Cs$_4$PdTe$_2$ [R$\bar{3}$m]
functional: r2SCAN+rVV10
formation energy: -0.99 eV per atom

TmAgP2Se6 [P-31c]
functional: r2SCAN+rVV10
formation energy: -0.67 eV per atom

CaCuBi [P6$_3$mc]
functional: r2SCAN+rVV10
formation energy: -0.57 eV per atom

RbYb$_2$Br$_5$ [I4/mcm]
functional: r2SCAN+rVV10
formation energy: -2.14 eV per atom

BaFeO$_3$ [P$\bar{3}$m1]
functional: r2SCAN+U
formation energy: -2.13 eV per atom

Ta6Fe7 [R-3m]
functional: PBE
formation energy: -0.22 eV per atom

stannite-type Cu$_2$HgGeTe$_4$
functional: r2SCAN
formation energy: -0.15 eV per atom

Ni$_6$Cd$_2$B [Fm$\bar{3}$m]
functional: PBEsol
formation energy: -0.10 eV per atom

LiLa(CN2)2 [P21/m]
functional: r2SCAN
formation energy: -0.86 eV per atom

AgInSi$_2$As$_4$ [I$\bar{4}$]
functional: r2SCAN+rVV10
formation energy: -0.12 eV per atom

Li$_{17}$Sr$_2$ [R$\bar{3}$m]
functional: r2SCAN
formation energy: 0.00 eV per atom

Ti$_2$SnB [R$\bar{3}$m]
functional: r2SCAN
formation energy: -0.57 eV per atom